## reaction Ru(cyclo[C(CH(CH3)2)CHCHC(CH2)CHCH])* → Ru* + cyclo[C(CH(CH3)2)CHCHC(CH2)CHCH]* on Ru(0001)
RPBE//rev-vdW-DF2 results
remark: this method puts whole depositions too far uphill
reaction energy for separately adsorbed reactants and products: -0.37 eV

## loss of one H atom from adsorbed CH<sub>3</sub>O to the Mo(110) surface, leaving HCHO* and H*
optB88-vdW//rev-vdW-DF2 results
remark: not checked against measurements
reaction energy for separately adsorbed reactants and products: -0.11 eV

## the reaction CH3CH2CH3* → CH3CH2CH2* + H* on Ir(211)
r2SCAN+rVV10//rev-vdW-DF2 results
remark: not checked against measurements
reaction energy for separately adsorbed reactants and products: -0.94 eV

## a-SiO<sub>2</sub> with an OH site density of 4.1 sites/nm², reaction O-H* + HfCl4 → O-HfCl3* + HCl at a full inhibitor layer of butyl(dimethylamino)dimethylsilane (bound by SiMe2(nBu)(NMe2) + H* → SiC6H15* + C2H7N; 2.1 per nm²), A = 1.45 nm² per cell
rev-vdW-DF2//r2SCAN+rVV10 results
remark: not checked against measurements; one patch of a glass that a learned potential made; the slab has a lower form
reaction energy from the separated reactants to the adsorbed products: 0.03 eV